DFT results

BEEF-vdW predicts that Pb2CGe in Fmm2 has a density of states within about 0.2 eV of the Fermi level of 0.372 states/eV per atom and a mean Fermi velocity of 6.722 10⁵ m/s.
HSE12s predicts that Ni4ZnZr in F-43m (at 2.5 GPa) has a density of states within about 0.2 eV of the Fermi level of 0.473 states/eV per atom.
WC predicts that Sn2InFe3 in P6/mmm (remark: not the ground state) has a density of states within about 0.2 eV of the Fermi level of 0.586 states/eV per atom, a spin polarisation near the Fermi level of -26.85 % and a largest spin moment on one atom of 2.073 μB.
DFT-PBEsol gives SiSn in Amm2 a density of states within about 0.2 eV of the Fermi level of 0.101 states/eV per atom.
DFT-r2SCAN gives SnLa3O in Pm-3m a density of states within about 0.2 eV of the Fermi level of 0.861 states/eV per atom, a shear modulus (Hill average) of 36.73 GPa, a Young's modulus (Hill average) of 94.77 GPa, an elastic constant C11 of 131.5 GPa, an elastic constant C12 of 47.12 GPa and an elastic constant C44 of 33.47 GPa.
DFT-r2SCAN predicts that TaNiSi in F-43m (+1% biaxial strain in the (001) plane) has a density of states within about 0.2 eV of the Fermi level of 0.701 states/eV per atom, a mean Fermi velocity of 3.947 10⁵ m/s, a Drude plasma energy (mean over directions) of 4.695 eV, a Drude plasma energy (in the basal plane) of 4.673 eV, a Drude plasma energy (along c) of 4.738 eV and a resistivity times mean free path, ρλ (mean over directions) of 9.528 10⁻¹⁶ Ω m².
vdW-DF-cx predicts that AlGa3N3As in Pm has a density of states within about 0.2 eV of the Fermi level of 0.051 states/eV per atom.
DFT-r2SCAN predicts that ZrHf2Ru3 in P4/mmm (on the lattice of ZrTi2Ru3) has a density of states within about 0.2 eV of the Fermi level of 0.218 states/eV per atom, a Drude plasma energy (mean over directions) of 5.241 eV, a Drude plasma energy (in the basal plane) of 5.350 eV, a Drude plasma energy (along c) of 5.014 eV, a resistivity times mean free path, ρλ (mean over directions) of 15.83 10⁻¹⁶ Ω m² and a resistivity times mean free path, ρλ (in the basal plane) of 15.38 10⁻¹⁶ Ω m².